crystal  space group  case  theory  remark  result  measured
monoclinic Mo1 W1  No. 11  -  TPSS  doubtful: it includes the strain energy of another functional's geometry  total energy with respect to the Cmmm structure 0.55 meV per atom  -
CdO  I4/m  +3.6% uniaxial strain along [100], other dimensions held  DFT-HSE06  -  theoretical VBM–CBM gap 1.55 eV  unstrained CdO (Fm-3m): optical gap = 2.5 eV
cubic Ag1 As1 Cl6 Fr2  No. 225  (001)-plane biaxial strain: -1.2%  DFT-PBEsol  -  volume per atom 27.4 A^3/atom  -
Hf2CSb  R-3m  -  DFT-PBEsol  -  compression modulus 147 GPa  -